With revPBE0, we obtain for InGa2AlP4 (I-4, #82) (remark: doubtful: it includes the strain energy of another functional's geometry) an energy of mixing from In3AlP4 and Ga3AlP4 in the I-42m structure of 9.439 meV/atom.